Computed values

Q: What does DFT-PBEsol give for MnCo4Ni4 (space group I4/mmm, No. 139)?
A: The lowest optical phonon at the zone centre (negative if imaginary) is 174.1 cm⁻¹.

Q: What does PET-OMat-S (machine-learned potential) give for TaNi4Al3 (space group P4/mmm, No. 123)?
A: The lowest optical phonon at the zone centre (negative if imaginary) is 89.44 cm⁻¹.

Task: estimate the SevenNet-0 (machine-learned potential) result for Y2Cu2Ga (space group Cmmm).
Answer: lowest optical phonon at the zone centre (negative if imaginary) 74.81 cm⁻¹

Task: estimate the PET-OMAD-S (machine-learned potential) result for ordered Zr1.5Ti0.5CSn (space group P3m1, No. 156).
Answer: lowest optical phonon at the zone centre (negative if imaginary) 63.13 cm⁻¹

Q: What does HSE06+D3(BJ) give for S (space group I4/mmm, No. 139) (pressure: 1 GPa)?
A: The lowest optical phonon at the zone centre (negative if imaginary) is 206.2 cm⁻¹.

Q: What does hybrid DFT (HSE06) give for ordered Sr0.5Ca0.5Pt3Al2 (space group P6/mmm, No. 191)?
A: The lowest optical phonon at the zone centre (negative if imaginary) is 37.31 cm⁻¹.

Q: What does DFT-PBEsol give for beta-Mn2V2O7 (space group C2/m, No. 12) (biaxial ε∥ = -1.6%, (001) plane) (remark: doubtful: it relaxed to a cell whose proportions differ from the given one's by over 8%)?
A: The lowest optical phonon at the zone centre (negative if imaginary) is 86.51 cm⁻¹.

Task: estimate the PET-OMAD-S (machine-learned potential) result for Mg3ZnHg2S4Se2 (space group P1, No. 1).
Answer: lowest optical phonon at the zone centre (negative if imaginary) 30.47 cm⁻¹

Task: estimate the DFT-PBEsol result for CdGeO3 (space group R-3c, No. 167) (pressure: 5 GPa).
Answer: lowest optical phonon at the zone centre (negative if imaginary) 78.86 cm⁻¹, mean electronic relative permittivity 5.034 and long-wavelength refractive index (mean over directions) 2.244

Q: What does PET-OMAD-S (machine-learned potential) give for ordered Ge0.75Sn0.25S0.75Te0.25 (space group Amm2, No. 38)?
A: The lowest optical phonon at the zone centre (negative if imaginary) is -67.42 cm⁻¹.

Task: estimate the PET-OMat-S (machine-learned potential) result for LuCoF5 (space group C2/c, No. 15).
Answer: lowest optical phonon at the zone centre (negative if imaginary) 63.29 cm⁻¹

Q: What does DFT-PBEsol give for Y3Ni3Sn (space group Cmcm, No. 63)?
A: The lowest optical phonon at the zone centre (negative if imaginary) is 49.57 cm⁻¹.

Q: What does MACE-MPA-0 (machine-learned potential) give for HfW2CrN2 (space group P4mm)?
A: The lowest optical phonon at the zone centre (negative if imaginary) is 73.14 cm⁻¹.

Q: What does SevenNet-l3i5 (machine-learned potential) give for α-Ta2C (space group P-3m1, No. 164)?
A: The lowest optical phonon at the zone centre (negative if imaginary) is 123.3 cm⁻¹.

Q: What does MACE-MPA-0 (machine-learned potential) give for Eu3Sn2Se2Te3 (space group C2/m, No. 12)?
A: The lowest optical phonon at the zone centre (negative if imaginary) is 44.54 cm⁻¹.

Q: What does r²SCAN+D3(BJ) give for C3F6 (space group P-1, No. 2) (pressure: 4 GPa)?
A: The lowest optical phonon at the zone centre (negative if imaginary) is 59.41 cm⁻¹.